First-principles data

Calculations on the delta-manganese orthogermanate (010) surface (13.9 Å thick film) with HSE06 hybrid DFT (remark: not the ground state; doubtful: the result may have an error that comes from the set-up or the analysis) yield a largest spin moment on one atom of 4.389 μB.
With DFT-LDA, we obtain for BiInTeS2 [Pm, #6] a volume of 25.8 Å³ per atom.
With r2SCAN+SOC, we obtain for TaMo3 [P4/mmm] a density of states within about 0.4 eV of the Fermi level of 0.501 states/eV per atom.
Calculations on a titanium atom occupying a zinc lattice site (Ti(Zn)) in zinc telluride (ZnTe) (site fraction 1/16) with r2SCAN meta-GGA yield a lattice constant a of 6.138 Å, a mean distance from the doped site to its 4 nearest neighbours of 2.761 Å and a change in volume per atom of 1.178 %.
Calculations on BaPt2Al2 [P4/nmm, #129] with MACE-MPA-0 (machine-learned potential) yield an elastic constant C44 of 36.43 GPa, a Poisson's ratio (Hill average) of 0.356, a longitudinal speed of sound in a polycrystal of 3.494 km/s, a transverse speed of sound in a polycrystal of 1.654 km/s and an elastic Debye temperature of 199.2 K.
With DFT (PBEsol), we obtain for the IrSnSe (001) surface [P21/c, #14] (8.9 Å thick film) a surface energy of 1.12 J/m².
Calculations on Ga substituting for Ge in HfTa2Ge2 [P4/mbm] (1 in 12) with DFT (PBEsol) yield a density of states within about 0.4 eV of the Fermi level of 0.304 states/eV per atom.
Calculations on LaPdSn2 [Cmcm, #63] with r2SCAN+SOC (remark: doubtful: it includes the strain energy of another functional's geometry) yield an energy of formation of -0.85 eV per atom.
Calculations on Sr2AgGa3 [Fmmm, #69] with HSE06 hybrid DFT yield a density of states within about 0.4 eV of the Fermi level of 0.471 states/eV per atom.
Calculations on the (010) surface of MgCoGa2 [P21/c] (7.1 Å film) with SevenNet-l3i5 (machine-learned potential) yield a surface energy of 1.01 J/m².
With HISS, we obtain for the Ca2PN3 (001) surface [Cmce, #64] (5.6 Å thick film) a computed band gap of 3.63 eV.
With r2SCAN meta-GGA, we obtain for a neutral Ta vacancy (site 1 of 3) in Ta7Nb9 [Pm-3m] (32-atom cell, Nb-rich) a defect formation energy of 2.45 eV.
Calculations on the (010) surface of BeZnS2 [Pmc21] (18.8 Å film) with r2SCAN+D3(BJ) (remark: doubtful: it includes the strain energy of another functional's geometry) yield a surface energy of 0.76 J/m².
Calculations on an iodine atom occupying a tellurium lattice site (I(Te)) in ordered CdSe0.5Te0.5 [P3m1, #156] (site fraction 1/9) with HSE06 hybrid DFT yield a computed widest gap near the Fermi level of 1.035 eV and a computed gap between filled and empty levels of 0.000 eV.
With HSEsol, we obtain for a ruthenium atom occupying a titanium lattice site (Ru(Ti)) in 1T-titanium disulfide (site fraction 1/9) (remark: doubtful: the moment doesn't fit the electron count, so bands are partly filled on this k-mesh) a computed gap between filled and empty levels of 0.000 eV, a net spin moment of the cell of 1.5 μB and a largest spin moment on one atom of 1.036 μB.
Calculations on Y2PdGa7 [P-4m2, #115] with HSE06 hybrid DFT yield a density of states within about 0.4 eV of the Fermi level of 0.245 states/eV per atom.
Calculations on Fe2Al3 [I4/mmm] with MACE-MPA-0 (machine-learned potential) yield a shear modulus (Hill average) of 97.89 GPa, a Young's modulus (Hill average) of 240.9 GPa, an elastic constant C11 of 228.0 GPa, an elastic constant C12 of 118.4 GPa, an elastic constant C13 of 105.2 GPa and an elastic constant C33 of 228.6 GPa.
Calculations on the Ca2C2At (010) surface [C2/c, #15] (4.2 Å thick film) with DFT (PBEsol) yield a surface energy of 0.59 J/m².
With DFT (PBEsol), we obtain for a mercury atom occupying an antimony lattice site (Hg(Sb)) in α-cesium antimony chloride [P-3m1, #164] (site fraction 1/4) (remark: doubtful) a net spin moment of the cell of 0.330 μB and a largest spin moment on one atom of 0.048 μB.
With DFT (PBEsol), we obtain for a bromine atom occupying an iodine lattice site (Br(I)) (site 4 of 5) in Cs2Hg3I8 [P1, #1] (site fraction 1/16) a lattice constant a of 7.298 Å, a lattice constant b of 7.648 Å, a lattice constant c of 11.53 Å, a mean distance from the doped site to its 2 nearest neighbours of 2.747 Å and a change in volume per atom of -0.996 %.
With rMS-RPBEl, we obtain for Pb substituting for Si in Y2Pt4Ga3Si [P-4m2] (1 in 4) a density of states within about 0.4 eV of the Fermi level of 0.452 states/eV per atom.
With r2SCAN meta-GGA, we obtain for the PdTl2 (101) surface [I4/mcm, #140] (6.5 Å thick film) a surface energy of 0.53 J/m².
With DFT (PBEsol), we obtain for the MgLa2 (110) surface [P4/mmm, #123] (10.6 Å thick film) a surface energy of 0.85 J/m².
With r2SCAN+SOC, we obtain for a tantalum atom occupying an indium lattice site (Ta(In)) in CuAu-ordered copper indium sulfide [P-4m2, #115] (site fraction 1/8) a substitution energy of 1.08 eV.